Simulation summary

ScTa40Sb8Se8 [No. 5] by DFT-r2SCAN -> ΔE_f -0.29 eV per atom
TiNb4S9 [No. 194] by DFT (LDA) -> density 4.69 g/cm3, energy above the convex hull of competing phases 86 meV atom⁻¹, electronic density of states at the Fermi level N(E_F) 0.58 per eV per atom
ordered Ga0.5Al1.5O3 [No. 206] by r²SCANh -> ΔE_f -2.98 eV per atom
CdP2 [Pna21] by G₀W₀@r²SCAN -> calculated G₀W₀ quasiparticle band gap 2.15 eV [observed: CdP2 (phase not stated): band gap 2.02 eV]
NaBiSe2 [No. 141] by r²SCAN+rVV10 -> V/N 25.9 Å³ per atom
Zn3(AsO4)2 [No. 146] by DFT-r2SCAN -> density 4.33 g/cm3, energy above the convex hull of competing phases 30 meV atom⁻¹, cohesive energy 4.03 eV per atom [observed: Zn3(AsO4)2 (phase not stated): density 4.913 g/cm³ (288 K)]
ScFe3Si2 [P6/mmm], (11-21) surface by DFT-r2SCAN -> E_surf 2.11 J/m2
YZr2O5Cl [No. 14], (1 0 0) slab by r²SCAN+rVV10 -> E_surf 0.22 J/m2
BiCu4AsI4 [R3m] by HSE06+D3 -> net magnetic moment μ 0.00 Bohr magnetons per atom
Mn3GaGe4 [No. 118] by DFT-r2SCAN -> V/N 15.3 Å³ per atom
CsScSeS [No. 160] by DFT-HSE06 -> calculated VBM–CBM gap 2.25 eV
Ba2Sr2Cu2MgScO5TeSeF [No. 51] by HSE06+D3 -> calculated E_g^dir 2.82 eV, calculated band-gap energy (incl. SOC) 2.67 eV, density 5.99 g/cm3, energy above the convex hull of competing phases 48 meV atom⁻¹
Ta48MnSi15 [No. 1] by DFT-r2SCAN -> ΔE_f -0.41 eV per atom
Ba3PdV4(PO4)8 [No. 12] by r²SCAN+U -> V/N 13.0 Å³ per atom
PbCu2O4 [No. 88] by DFT-r2SCAN -> net magnetic moment μ 0.00 Bohr magnetons per atom
Zr9C6As4 [P-3m1] by DFT-r2SCAN -> elastic shear modulus 107 GPa, Young's modulus (Y) 267 GPa
Ti2CO [No. 129], (0 0 1) slab, slab: large by BEEF-vdW, on RPBE's structures -> H adsorption energy (BEEF-vdW) 0.03 eV
Mg8TiHg7 [No. 99], (1 0 8) slab by DFT-r2SCAN (remark: on the second side of (108), next to Ti) -> r2SCAN E_act for H2_ads dissociation 0.28 eV, E_ads(dissociated H2, adjacent fragments, r2SCAN) -1.00 eV, transition-state energy E_TS for dissociative adsorption of H2 (r²SCAN) -0.05 eV
CdSnBi2 [No. 122], (1 0 1) slab by r²SCAN+rVV10 -> E_surf 0.48 J/m2
CuVO3 [No. 33] by r²SCAN+U -> density 5.43 g/cm3
HgBe2Te3 [No. 36] by r²SCAN+rVV10 -> density 6.46 g/cm3, energy above the convex hull of competing phases 14 meV atom⁻¹, cohesive energy 3.02 eV per atom
CaSc2Zr6C4O8 [P-3m1] by DFT-r2SCAN -> density 4.65 g/cm3, cohesive energy 7.13 eV per atom
Tl2WO6 [C2/c] by DFT-HSE06 -> calculated VBM–CBM gap 1.92 eV
CuAl3PN5 [No. 113] by DD-r²SCANH with spin-orbit coupling -> calculated VBM–CBM gap 3.44 eV